{"compound": "clean (100) surface of MgO following HF adsorption to a coverage of 0.7 molecules/nm²", "system": "1.41 nm² slab cell", "method": "r²SCAN+rVV10", "remark": "from a provisional projection", "average F–Mg ICOHP of added F bonded to 1 Mg [eV]": -1.32, "mean fluorine–magnesium bond order (ICOBI) for added fluorine bound to 1 Mg": 0.12}